compound, space group, system, functional, remark, result
amorphous In-Ga-Zn oxide (In:Ga:Zn = 5:1:6), -, "O atom (bonded to 3 In at 2.09 to 2.13 Å), defect-free, quenched sample 3", HSE06 on r²SCAN geometries, such values missed their lab check; a learned potential made the glass, C_Q (e²qQ/h) of ¹⁷O 2.99 MHz
aqueous cleavage of the Si-H bond of Si(SiH3)3-H (a cluster model of silicon) by OH⁻ with N(CH3)4⁺, -, "microsolvated by 3 additional H2O, c(preassociated etchant) = 1 mol/L, associative path", ωB97M-V/C-PCM//B3LYP-D4, this method missed its lab check, Gibbs free energy of activation ΔG‡ at 25 °C for the greatest climb from the reactants or any previously reached minimum 68.4 kJ/mol; decadic logarithm of the Eyring–Polanyi rate per bond in s⁻¹ at 25 °C with the pre-formed etchant complex at 1 mol dm⁻³ 0.8
orthorhombic NiSi, "Pnma, No. 62", "yttrium diffusion by exchange with a vacancy, Ni-site species + V_Ni pair, cell setting b < a < c, chemical-potential range cut off by elemental precipitation or spontaneous vacancies, stability against other compounds not imposed", PBEsol on r²SCAN geometries, the same calculation in r2SCAN missed its lab check; diffusion in real samples may be far faster, diffusion activation energy at the equilibrium vacancy concentration under Ni-rich conditions 2.53 eV; diffusion activation energy at the equilibrium vacancy concentration under Si-rich conditions 1.35 eV
wurtzite GaN with Zn on 16.7% of the cation sites and Hf on 16.7% of the cation sites, -, "(0001) film at +2% biaxial strain, one quasi-random Ga32Zn8Hf8N48 cell, single domain", LDA, not checked against measurements, elastic tensor component C11 280 GPa; elastic tensor component C12 122 GPa; elastic tensor component C13 112 GPa; elastic tensor component C33 233 GPa; elastic tensor component C44 82 GPa
the aqueous equilibrium [Hf(OH)6]²⁻ + HF ⇌ [HfF(OH)5]²⁻ + H2O, -, -, ωB97M-V/SMD//B3LYP-D4 with 12 explicit outer waters plus a DLPNO-CCSD(T) correction found without them, "not checked against measurements, and ωB97M-V/SMD's mean absolute error on binding constants is 1.8 log units; a structure keeps a stray imaginary mode", base-10 logarithm of the equilibrium constant at 25 °C 9.9
bare Cu(100), -, "ordered monolayer of the thiol C12H26S (R-SH → RS* + ½ H2, R = dodecyl), 5.26 molecules per nm², 2 per cell", optB88-vdW on rev-vdW-DF2 geometries, this kind of calculation missed its lab check; without the metal adatoms that real thiolates bind; such changes were mostly too negative; noisy by about 0.05 eV, overlayer-induced change in work function ΔW -1.74 eV
gas-phase dissociative electron attachment e⁻ + Ru(Me-amd)(CO) → Ru(Me-amd)⁻ + CO, -, "Me-amd: N,N'-dimethylacetamidinato", r²SCAN-D4//ωB97X-D3(BJ), not checked against measurements, minimum energy thermochemically required for the reaction at 0 K 2.36 eV
α-cristobalite SiO₂(101) surface with 4.9 single silanol groups per nm², -, "band of the antisymmetric deformation of CH3 bonded to C (4 modes per cell) at the reacting site after the step O-H* + Hf(MeCp)2Me(OMe) → O-Hf(MeCp)2(OMe)* + CH4, in-plane cell area of 1.6 nm²", rev-vdW-DF2, not checked against measurements; the product may have lower forms, IR intensity per cell with the field normal to the surface 6.4 km/mol
dissociation step [VO₂(H₃PO₄)(H₂O)₃]⁺ = [VO₂(H₂PO₄)(H₂O)₃] + H⁺ (aqueous), -, "ligand, in any protonation state: phosphate", ωB97M-V/SMD//B3LYP-D4 with 12 explicit outer waters, this method missed its lab check; the method's mean absolute error on like measurements is 1.6 log units; a species often fell apart among outer waters, "acid ionization constant (pK_a) at 25 °C -2.8; standard free energy of reaction (ΔG°_r, 25 °C) -15.8 kJ/mol"
Si₄O₅N₂ on (001) silicon, -, "Si dangling bond (backed by three Si, a model of the Pb1 centre) with added SH near the interface, 1.1 Å deep in Si, measured from interface 2", HISS, one site in one model; one charge is only metastable; a lower structure may be missing; the same calculation in HSE06 missed its lab check, "E(+1/0) − E_V, with E_V of Si -0.18 eV"
Co(CO)₃(NO) on clean Ge(100)-p(2×2) with buckled dimers, -, "adsorbed as the whole molecule, 0.78 per square nanometre", ωB97M-V//r²SCAN+rVV10, the same calculation in r2SCAN+rVV10 missed its lab check, "E_slab+ads − E_slab − E_ads,free -1.37 eV"
amorphous oxide with a metal composition of In:Ga:Zn = 1:4:1, -, "O atom (neighbours Ga at 1.86 Å (which has 5 O), Ga at 2.05 Å (5 O), In at 2.13 Å (5 O); 1.92 Å from the defect) at an O vacancy (charge +2; the missing O was bonded to 3 Ga; nearest metals Ga at 1.8 Å, Ga at 2.1 Å, Ga at 2.3 Å, In at 2.8 Å and Ga at 3.3 Å)", LAK on r²SCAN geometries, such values missed their lab check; a learned potential made the glass; includes a lasting rearrangement of the glass, C_Q (e²qQ/h) of ¹⁷O 4.21 MHz; quadrupole asymmetry parameter η 0.72